At the PBEsol+D3 level, MgBeGe2As2P2 (C2) shows an electron effective mass of 0.20 m_e.

According to PBEsol, beryllium zinc sulfide (Be3Zn2S5) (R3m) has an electron effective mass of 0.40 m_e.

At the PBEsol level, rubidium indium oxide (RbInO2) (R3m) shows a shear modulus (Hill average) of 41.74 GPa, a Young's modulus (Hill average) of 108.8 GPa, an elastic constant C11 of 176.2 GPa, an elastic constant C12 of 70.55 GPa and an elastic constant C13 of 37.91 GPa.

At the rVV10 level, ruthenium selenide (RuSe2) (C2/m) (+3.6% shear strain between [001] and [010]) (remark: without LO-TO splitting) shows a highest zone-center phonon of 297 cm-1.